Computed values

With r2SCAN+rVV10, we obtain for RbAgSb2S4 (space group No. 15) a shortest Sb–S distance of 2.44 Å, a shortest Ag–S distance of 2.45 Å and a shortest Rb–S distance of 3.47 Å.

With r2SCAN+rVV10, we obtain for chromium tin telluride (CrSnTe3) (space group No. 148) a shortest Cr–Te distance of 2.73 Å and a shortest Sn–Te distance of 2.95 Å.

Calculations on radium lutetium fluoride (RaLu2F8) (space group No. 12) with r2SCAN meta-GGA yield a shortest Lu–F distance of 2.22 Å and a shortest Ra–F distance of 2.80 Å.

Calculations on barium gallium nitride (Ba3Ga2N4) (space group No. 15) with r2SCAN meta-GGA yield a shortest Ga–N distance of 2.00 Å and a shortest Ba–N distance of 2.73 Å.

With r2SCAN+rVV10, we obtain for lithium gold iodide (LiAuI2) (space group No. 166) a shortest Au–I distance of 2.56 Å and a shortest Li–I distance of 2.93 Å.

With r2SCAN meta-GGA, we obtain for potassium thallium rhodium fluoride (K2TlRh3F12) (space group No. 166) a shortest Rh–F distance of 1.96 Å, a shortest K–F distance of 2.58 Å and a shortest Tl–F distance of 2.75 Å.

With r2SCAN meta-GGA, we obtain for praseodymium palladium antimonide (PrPdSb) (space group No. 194) a shortest Pd–Sb distance of 2.65 Å and a shortest Pr–Pd distance of 3.35 Å.

With r2SCAN+U, we obtain for Li2MnV(PO4)2(OH)2 (space group No. 2) a shortest H–O distance of 0.98 Å, a shortest P–O distance of 1.53 Å, a shortest Mn–O distance of 1.93 Å, a shortest Li–O distance of 1.97 Å and a shortest V–O distance of 2.00 Å.

With r2SCAN meta-GGA, we obtain for MnPd12In3 intermetallic (space group No. 123) a shortest Mn–Pd distance of 2.74 Å, a shortest Pd–Pd bond length of 2.74 Å and a shortest Pd–In distance of 2.81 Å.

Calculations on barium rhodium phosphide (Ba6RhP) (space group No. 148) with r2SCAN meta-GGA yield a shortest Ba–Rh distance of 3.12 Å and a shortest Ba–P distance of 3.21 Å.

Calculations on scandium zinc germanide (Sc2Zn3Ge) (space group No. 25) with r2SCAN meta-GGA yield a shortest Zn–Zn bond length of 2.42 Å, a shortest Zn–Ge distance of 2.49 Å, a shortest Sc–Zn distance of 2.91 Å and a shortest Sc–Ge distance of 2.93 Å.

With r2SCAN+U, we obtain for sodium plutonium oxide (Na5Pu3O12) (space group No. 189) a shortest Pu–O distance of 1.86 Å and a shortest Na–O distance of 2.32 Å.

Calculations on rubidium copper rhodium chloride (RbCuRhCl6) (space group No. 5) with r2SCAN+rVV10 yield a shortest Cu–Cl distance of 2.32 Å, a shortest Rh–Cl distance of 2.33 Å and a shortest Rb–Cl distance of 3.22 Å.

With r2SCAN+rVV10, we obtain for francium nickel selenide (FrNi2Se3) (space group No. 166) a shortest Ni–Se distance of 2.31 Å and a shortest Fr–Ni distance of 3.54 Å.

Calculations on potassium yttrium thorium sulfide (K4Y3ThS8) (space group No. 166) with r2SCAN+rVV10 yield a shortest Y–S distance of 2.77 Å, a shortest Th–S distance of 2.81 Å and a shortest K–S distance of 3.14 Å.

Calculations on FeRhCu intermetallic (space group No. 107) with r2SCAN meta-GGA yield a shortest Fe–Cu distance of 2.53 Å and a shortest Fe–Rh distance of 2.55 Å.

Calculations on Ta6NbMo5 intermetallic (space group No. 65) with r2SCAN meta-GGA yield a shortest Ta–Mo distance of 2.76 Å and a shortest Ta–Nb distance of 2.82 Å.

Calculations on Y6Ir5Ga7 intermetallic (space group No. 193) with r2SCAN meta-GGA yield a shortest Ir–Ga distance of 2.65 Å and a shortest Y–Ir distance of 2.98 Å.

With r2SCAN meta-GGA, we obtain for Hf2VIr3 intermetallic (space group No. 166) a shortest V–Ir distance of 2.51 Å and a shortest Hf–Ir distance of 2.88 Å.

Calculations on yttrium platinum silicide (YPtSi2) (space group No. 71) with r2SCAN meta-GGA yield a shortest Si–Si bond length of 2.30 Å, a shortest Pt–Si distance of 2.42 Å and a shortest Y–Si distance of 2.92 Å.

Calculations on Ca4AlSi3 (space group Pmm2) with r2SCAN meta-GGA yield a shortest Si–Si bond length of 2.47 Å, a shortest Al–Si distance of 2.51 Å, a shortest Ca–Si distance of 3.12 Å and a shortest Ca–Al distance of 3.15 Å.

With r2SCAN meta-GGA, we obtain for Cu2MnSbS4 (space group No. 121) a shortest Cu–S distance of 2.30 Å, a shortest Mn–S distance of 2.37 Å and a shortest Sb–S distance of 2.56 Å.

With r2SCAN meta-GGA, we obtain for lithium barium yttrium oxide (LiBaYO3) (space group No. 63) a shortest Li–O distance of 1.89 Å, a shortest Y–O distance of 2.27 Å and a shortest Ba–O distance of 2.76 Å.

Calculations on CaMg4Ag2 intermetallic (space group No. 65) with r2SCAN meta-GGA yield a shortest Ag–Ag bond length of 2.69 Å, a shortest Mg–Ag distance of 2.77 Å and a shortest Ca–Ag distance of 3.38 Å.

Calculations on magnesium tin germanide (Mg5Sn2Ge2) (space group No. 64) with r2SCAN meta-GGA yield a shortest Ge–Ge bond length of 2.51 Å, a shortest Mg–Ge distance of 2.72 Å and a shortest Mg–Sn distance of 2.93 Å.

With r2SCAN+rVV10, we obtain for GaPTeSe3 (space group No. 1) a shortest P–Se distance of 2.22 Å, a shortest Ga–Se distance of 2.42 Å and a shortest P–Te distance of 2.46 Å.

Calculations on strontium lanthanum copper oxide (SrLaCu2O5) (space group No. 123) with r2SCAN meta-GGA yield a shortest Cu–O distance of 1.94 Å, a shortest La–O distance of 2.50 Å and a shortest Sr–O distance of 2.74 Å.

Calculations on MgCoB4 (space group Pbam) with r2SCAN meta-GGA yield a shortest B–B bond length of 1.69 Å, a shortest Co–B distance of 2.08 Å and a shortest Mg–B distance of 2.44 Å.

With r2SCAN+rVV10, we obtain for potassium silver cadmium bromide (K2AgCdBr5) (space group No. 36) a shortest Ag–Br distance of 2.64 Å, a shortest Cd–Br distance of 2.66 Å and a shortest K–Br distance of 3.20 Å.

Calculations on tantalum nickel boride (TaNiB) (space group No. 11) with r2SCAN meta-GGA yield a shortest Ni–B distance of 2.14 Å and a shortest Ta–B distance of 2.40 Å.

Calculations on CuGaP2Cl4 (space group No. 68) with r2SCAN+rVV10 yield a shortest Ga–Cl distance of 2.15 Å, a shortest P–P bond length of 2.19 Å and a shortest Cu–P distance of 2.25 Å.

With r2SCAN meta-GGA, we obtain for vanadium ruthenium germanide (V2RuGe) (space group No. 11) a shortest V–V bond length of 2.50 Å and a shortest Ru–Ge distance of 2.52 Å.